Computed values

[LDA] GeTi₃O₈ (R3m), (0001) biaxial strain, ε∥ = +3.6%, ε⊥ = 0: E(ε) − E(0) = 39.22 meV atom⁻¹, average of the two in-plane principal stresses (tension taken as positive) = 7.197 GPa
[PBE+D3(BJ)] In₄P₃As (R3m), (0001) biaxial strain, ε = -2%: calculated min. direct gap = 0.199 eV
[PBE+D3(BJ)] MoSeS (molybdenum sulfide selenide) (C2/m), (100) biaxial strain, ε = +1%: mean atomic volume = 18.9 Å3/atom
[r2SCAN] Gd-Hg-Tl compound GdHgTl (P6₃/mmc): largest on-site spin moment = 6.999 μB
[PET-OMat-S (machine-learned potential)] TaVN₂ (tantalum vanadium nitride) (P6̄), +1.8% shear, axes [11̄00] and [112̄0]: E(ε) − E(0) = 1.285 meV atom⁻¹, shear stress τ = 2.267 GPa
[r2SCAN] B20 PtAl (P213): Poisson's ratio (Hill) = 0.320, longitudinal sound speed in the polycrystalline material = 5.002 km/s, transverse sound velocity vt of the polycrystalline aggregate = 2.572 km/s, elastic Debye temperature θD = 351.7 K
[SevenNet-0 (machine-learned potential)] TaNbN₂ (tantalum niobium nitride) (P3̄m1): mean atomic volume = 11.0 Å3/atom
[PBE0@PBE] SrAl₂ZrO₆ (strontium aluminum zirconium oxide) (I4̄2m), pressure: 5 GPa: calculated min. direct gap = 5.435 eV